Computed values

Task: estimate the r²SCAN on HSE06 geometries result for interstitial Pt in alpha-quartz SiO2 [P3221] (charge -1, spin 1/2, about C1 symmetry, nucleus: Pt with 1 Si at 2.20 Å and 2 O at 2.34 to 2.35 Å, part of the defect and with the most spin) (remark: transition-metal guests' couplings missed their lab check; this charge is never the stable one; much of the isotropic part may be the PAW potential's error; the orbital term is left out, and may be large; in a test radical the isotropic part was over 25% off the all-electron value).
Answer: isotropic ¹⁹⁵Pt hyperfine coupling a 14304 MHz

Q: What does HSE06 give for zinc-site platinum in ZnO (zinc oxide) (charge +2, spin 1, about C3v symmetry, nucleus: Pt with 5 O at 2.00 to 2.03 Å, part of the defect and with the most spin) (remark: transition-metal guests' couplings missed their lab check; the ground state is unsure; much of the isotropic part may be the PAW potential's error; the orbital term is left out, and may be large)?
A: The isotropic ¹⁹⁵Pt hyperfine coupling a is -1226 MHz.